K$_{2}$HgGeSe$_{4}$ in I$\bar{4}$2m, no. 121; HSE12; m$_{e}$* 0.44 m₀
KAg3ZnC6N6 in P312, on the lattice of KAg3CdC6N6; r²SCAN (remark: doubtful: it relaxed to a cell whose proportions differ from the given one's by over 8%); m$_{e}$* 0.65 m₀
Bi$_{7}$SbSe$_{12}$ in Pm, no. 6, cell parameters taken from Bi$_{7}$SbS$_{12}$; PBEsol+D3 (remark: doubtful); m$_{e}$* 0.32 m₀
Ba$_{2}$SnTe$_{3}$ in C2/c, no. 15, under 3 GPa pressure; r²SCAN (remark: doubtful); m$_{e}$* 0.51 m₀
Mg$_{2}$SnSiAs$_{4}$ in I$\bar{4}$, no. 82; BLYP+D3(BJ); m$_{e}$* 0.10 m₀
monoclinic benzene (C$_{6}$H$_{6}$), under 3 GPa pressure; LDA; m$_{e}$* 0.94 m₀
SrAgTeBr in P4/nmm, no. 129, cell parameters taken from SrAgTeCl; TPSS; m$_{e}$* 0.20 m₀
Li2MgBeN2 in R3m; mTASK; m$_{e}$* 0.36 m₀
C$_{18}$H$_{10}$F$_{2}$N$_{2}$ in P2$_{1}$/c, no. 14; HSE06+D3 (remark: doubtful); m$_{e}$* 2.60 m₀
C10H8BrSb3O2 in P21/m; LDA (remark: doubtful); m$_{e}$* 1.81 m₀
Y$_{4}$H$_{11}$F in Cm, no. 8; r²SCAN; m$_{e}$* 0.60 m₀
Ga$_{4}$AlAsP$_{4}$ in Imm2, no. 44, [100], [010] shear strain component = +4.5%; GGA-PBEsol; m$_{e}$* 0.35 m₀
orthorhombic AgCNS, +2% (001) biaxial strain; r²SCAN; m$_{e}$* 0.83 m₀
C$_{20}$H$_{10}$N$_{2}$ in P$\bar{1}$, no. 2, under 6 GPa pressure; HSE06+D3(BJ); m$_{e}$* 1.83 m₀
Ge$_{2}$Bi$_{2}$Se$_{5}$, nanosheet, +1% in-plane biaxial strain; GGA-PBEsol; m$_{e}$* 0.11 m₀
Sr$_{2}$HfPtO$_{6}$ in Fm$\bar{3}$m, no. 225, under 10 GPa pressure; r²SCAN (remark: doubtful); m$_{e}$* 0.43 m₀
HfO$_{3}$ in Cmcm, no. 63, +1% (010) biaxial strain; optB88-vdW; m$_{e}$* 1.04 m₀
BaAg2SiS3Se in P1; SG4; m$_{e}$* 0.24 m₀
KBrI$_{6}$ in C2/m, no. 12; HSE; m$_{e}$* 0.23 m₀
chalcopyrite copper aluminum telluride, [001] axis strained uniaxially by -2.25%; r²SCAN; m$_{e}$* 0.45 m₀
C7H3F2As in P21/m; r2SCAN+rVV10; m$_{e}$* 3.02 m₀
MgCdHg$_{4}$S$_{6}$ in Cm, no. 8, [100] axis strained uniaxially by +1.6%; GGA-PBEsol; m$_{e}$* 0.05 m₀
BeZn3S2Se2 in R3m; HLE16; m$_{e}$* 0.27 m₀
Ga2Al2P3Sb in Cm; GAM (remark: doubtful); m$_{e}$* 0.19 m₀
AgNCO in P2$_{1}$/m, no. 11, under 4.5 GPa pressure; GLLB-SC; m$_{e}$* 1.36 m₀
Sn$_{3}$Ge$_{2}$SiN$_{8}$ in R3m, no. 160; GLLB-SC; m$_{e}$* 0.21 m₀
Ca$_{2}$GeS$_{4}$ in P2$_{1}$/m, no. 11; TASK; m$_{e}$* 0.90 m₀
Al5P3As2 in C2; LDA (remark: doubtful); m$_{e}$* 0.31 m₀
MgCdZnSe$_{3}$ in P6$_{3}$mc, no. 186, under 6 GPa pressure; PBEsol+U; m$_{e}$* 0.12 m₀
AlSiO$_{3}$ in P$\bar{3}$1m, no. 162, under biaxial strain of +1.5% in the (0001) plane, other dimensions fixed; r²SCAN (remark: doubtful); m$_{e}$* 1.16 m₀
C$_{4}$H$_{6}$N$_{2}$O$_{4}$ in P$\bar{1}$, no. 2, under 2 GPa pressure; LDA; m$_{e}$* 4.59 m₀
LaTlSe$_{2}$ in R$\bar{3}$m, no. 166; r²SCAN; m$_{e}$* 1.25 m₀